First-principles data

Crystal & Symmetry & Method & Result \\
\hline
TaNiAs2 & P-3m1 & r2SCAN meta-GGA & interband contribution to ε$_2$ at 3 eV 14; interband contribution to ε$_2$ at 5 eV 11 \\
Ta$_2$MnFeIr$_2$Zn$_2$ & P$\bar{4}$m2 & r2SCAN meta-GGA & interband contribution to ε$_2$ at 3 eV 19; interband contribution to ε$_2$ at 5 eV 12 \\
Mg$_2$Zr$_2$GaAl & P$\bar{6}$m2 & r2SCAN meta-GGA & interband contribution to ε$_2$ at 3 eV 15; interband contribution to ε$_2$ at 5 eV 12 \\
Zn$_2$Sn$_2$As$_3$N & C2 & r2SCAN meta-GGA & interband contribution to ε$_2$ at 3 eV 8.4; interband contribution to ε$_2$ at 5 eV 13 \\
LaRuAsF & P4/nmm & r2SCAN meta-GGA & interband contribution to ε$_2$ at 0.5 eV 0.80; interband contribution to ε$_2$ at 0.75 eV 5.5; interband contribution to ε$_2$ at 1 eV 6.2; interband contribution to ε$_2$ at 1.25 eV 7.2; interband contribution to ε$_2$ at 1.5 eV 11; interband contribution to ε$_2$ at 2 eV 18 \\
LaC & C2/m & r2SCAN+rVV10 & interband contribution to ε$_2$ at 0.5 eV 26; interband contribution to ε$_2$ at 0.75 eV 26; interband contribution to ε$_2$ at 1 eV 26; interband contribution to ε$_2$ at 1.25 eV 19; interband contribution to ε$_2$ at 1.5 eV 13; interband contribution to ε$_2$ at 2 eV 7.3 \\
Sr$_3$In$_4$Bi$_4$ & Immm & r2SCAN+rVV10 & interband contribution to ε$_2$ at 3 eV 16; interband contribution to ε$_2$ at 5 eV 5.3 \\
La$_4$AsSe$_3$ & I4/mmm & r2SCAN+rVV10 & interband contribution to ε$_2$ at 3 eV 3.3; interband contribution to ε$_2$ at 5 eV 6.9 \\
DyCuCd & P$\bar{6}$2m & r2SCAN meta-GGA & interband contribution to ε$_2$ at 3 eV 8.6; interband contribution to ε$_2$ at 5 eV 6.4 \\
Nb$_3$SiS$_6$ & P6$_3$22 & r2SCAN meta-GGA & interband contribution to ε$_2$ at 0.5 eV 9.0; interband contribution to ε$_2$ at 0.75 eV 4.2; interband contribution to ε$_2$ at 1 eV 4.9; interband contribution to ε$_2$ at 1.25 eV 0.59; interband contribution to ε$_2$ at 1.5 eV 0.98; interband contribution to ε$_2$ at 2 eV 13 \\
NbV$_2$B$_4$ & Immm & r2SCAN meta-GGA & interband contribution to ε$_2$ at 0.5 eV 52; interband contribution to ε$_2$ at 0.75 eV 45; interband contribution to ε$_2$ at 1 eV 34; interband contribution to ε$_2$ at 1.25 eV 31; interband contribution to ε$_2$ at 1.5 eV 26; interband contribution to ε$_2$ at 2 eV 20 \\
Li$_2$AuTl & F$\bar{4}$3m & r2SCAN meta-GGA & interband contribution to ε$_2$ at 3 eV 1.7; interband contribution to ε$_2$ at 5 eV 5.7 \\
PrGa$_6$ & P4/nbm & r2SCAN meta-GGA & interband contribution to ε$_2$ at 0.5 eV 31; interband contribution to ε$_2$ at 0.75 eV 37; interband contribution to ε$_2$ at 1 eV 40; interband contribution to ε$_2$ at 1.25 eV 46; interband contribution to ε$_2$ at 1.5 eV 41; interband contribution to ε$_2$ at 2 eV 36 \\
Mg$_5$AuIn$_2$ & Pbam & r2SCAN meta-GGA & interband contribution to ε$_2$ at 3 eV 6.3; interband contribution to ε$_2$ at 5 eV 1.7 \\
full-Heusler ScNi$_2$Sn & - & r2SCAN meta-GGA & interband contribution to ε$_2$ at 0.5 eV 41; interband contribution to ε$_2$ at 0.75 eV 27; interband contribution to ε$_2$ at 1 eV 20; interband contribution to ε$_2$ at 1.25 eV 22; interband contribution to ε$_2$ at 1.5 eV 20; interband contribution to ε$_2$ at 2 eV 16 \\
Mg₂Pd₅ZnB₂ & P4/mbm & r2SCAN meta-GGA & interband contribution to ε$_2$ at 3 eV 6.7; interband contribution to ε$_2$ at 5 eV 7.0 \\